Calculated properties

formula, space group, system, theory, result
Ca6SeTe5(010) surface, C2/m, 19.8-Å-thick slab, DFT-PBEsol, calculated min. direct gap 1.219 eV
LaY4In5, P4/mmm, -, r2SCAN+SOC, density of states within about 0.4 eV of the Fermi energy 0.548 states/eV per atom
Rb3K2LiBi2, R-3m, -, DFT (r2SCAN), mean atomic volume 41.8 A^3/atom
W3TaMo2Al2, Pmm2, -, DFT (r2SCAN), density ρ 13.04 g cm⁻³; average nearest-neighbor distance ⟨dNN⟩ 2.565 Å; lattice parameter a 4.954 Å; b lattice parameter 5.017 Å; lattice parameter c 5.013 Å; average bond length from Mo to its 14 closest atoms 2.905 Å